Calculated properties

PET-OMAD-S (machine-learned potential) gives substitutional indium on the calcium site (In_Ca) in CaCu₂O₃ in Pmmn (site fraction 1/8) a substitution energy of 3.2 eV.

DFT (r2SCAN) gives Mn₃Cu₄Ge₂ (101̄0) in P6̄2m (6.0 Å thin film) a mean NN distance of 2.504 Å, an extent of the slab's atomic coordinates along the surface normal of 4.369 Å and a closest atom–atom distance of 2.467 Å.

r2SCAN+rVV10 predicts that ThCr2Si2-type RbCo₂Se₂ has a magnetic moment per atom of 1.0 μB per atom.

DFT (r2SCAN) predicts that VIr₂Se₆ in C2/m has an atomic volume of 20 Å³ per atom.

DFT (r2SCAN) gives Sc₂In₂GaN₅ (110) in C2/m (12.1 Å thin film) a theoretical minimum vertical band gap of 0.989 eV.

DFT (PBEsol) gives substitutional iron on the germanium site (Fe_Ge) in post-perovskite MgGeO₃ (site fraction 1/6) a net spin magnetisation per cell of 2 μ_B and a maximum spin magnetic moment on a single atom of 1.590 μ_B.

DFT (PBEsol) gives a neutral S vacancy (site 3 of 8) in Cd3Hg4ZnS8 in Pm (32-atom cell, from the pure elements) a defect formation enthalpy ΔHf of 1.6 eV.

DFT (PBEsol) gives La5AgIn4 in P4/mmm a DOS within ~0.2 eV of EF of 0.902 states/eV per atom.